Simulation summary

Task: estimate the BLYP result for HfTi2VO8 (Pm, No. 6) (+2.4% uniaxial strain along [100]).
Answer: net spin moment 0.08 Bohr magnetons per atom

Q: What does r²SCAN give for Ag2ZnV2F14 (C2/m)?
A: The net spin moment is 0.00 Bohr magnetons per atom.

Q: What does PBE give for MgCuZn4O6 (P3m1, No. 156) (-3% biaxial strain in the (0001) plane)?
A: The net spin moment is 0.04 Bohr magnetons per atom.

Q: What does r²SCAN give for cobalt metal (Fd-3m, No. 227) (remark: doubtful)?
A: The net spin moment is 1.79 Bohr magnetons per atom.
Experimentally, Co (hexagonal, P63/mmc) has a saturation moment per atom of 1.715 μB (near 0 K).

Q: What does PBEsol give for Sr2FeTeO6 (Fm-3m, No. 225)?
A: The net spin moment is 0.41 Bohr magnetons per atom.

Q: What does PBE give for Fe14CoNi (Cmmm, No. 65) (-0.5% biaxial strain in the (001) plane)?
A: The net spin moment is 2.29 Bohr magnetons per atom.

Q: What does r2SCAN+rVV10 give for Mn2FePd9 (P4/mmm, No. 123)?
A: The net spin moment is 1.22 Bohr magnetons per atom.

Task: estimate the PBE result for VSbO2Se2 (Cmmm, No. 65).
Answer: net spin moment 0.00 Bohr magnetons per atom

Task: estimate the WC result for Co7PtPd6 (P4/mmm, No. 123) (at 4 GPa).
Answer: net spin moment 1.10 Bohr magnetons per atom

Q: What does SCAN give for HfZrMo2O8 (C222, No. 21)?
A: The net spin moment is 0.33 Bohr magnetons per atom.

Task: estimate the BLYP result for NiBi2SnO6 (Cm) (remark: not the ground state).
Answer: net spin moment 0.20 Bohr magnetons per atom

Q: What does PBEsol give for Pd2Ni3 (I4/mmm, No. 139)?
A: The net spin moment is 0.54 Bohr magnetons per atom.

Q: What does LDA give for MnCoNi6 (P4/mmm, No. 123) (+3% uniaxial strain along [001])?
A: The net spin moment is 1.07 Bohr magnetons per atom.

Task: estimate the r²SCAN result for Ag5Sb2Ni3O10 (P-1, No. 2).
Answer: net spin moment 0.13 Bohr magnetons per atom

Task: estimate the HSE06 result for SrMnO3 (P63/mmc) (on the lattice of BaMnO3).
Answer: net spin moment 0.60 Bohr magnetons per atom

Task: estimate the PBEsol result for WVO4 (Cmmm) (-1% uniaxial strain along [100]).
Answer: net spin moment 0.00 Bohr magnetons per atom

Q: What does PBE give for copper(II) metavanadate (P-1, No. 2) (+1.5% biaxial strain in the (010) plane, other dimensions held)?
A: The net spin moment is 0.11 Bohr magnetons per atom.

Q: What does r²SCAN give for MnAlF5 (Cmcm, No. 63)?
A: The net spin moment is 0.00 Bohr magnetons per atom.

Q: What does PBEsol give for MnCoSn4 (I422, No. 97) (remark: not the ground state)?
A: The net spin moment is 0.46 Bohr magnetons per atom.

Q: What does r²SCAN give for VFeP2O8 (P2_1/m, No. 11)?
A: The net spin moment is 0.25 Bohr magnetons per atom.

Task: estimate the AM05 result for Ba2RuTaO6 (P4/mmm, No. 123).
Answer: net spin moment 0.10 Bohr magnetons per atom

Q: What does LDA give for NiCoIn (P3m1)?
A: The net spin moment is 0.41 Bohr magnetons per atom.

Task: estimate the SCAN result for HfCrN2 (P-3m1, No. 164).
Answer: net spin moment 0.59 Bohr magnetons per atom

Q: What does PBE give for LaCr9Ge4 (I4/mcm, No. 140)?
A: The net spin moment is 0.00 Bohr magnetons per atom.